Computed values

- K4H2O2BrCl in Pm: r2SCAN mean first-shell distance at the K site 2.885 angstrom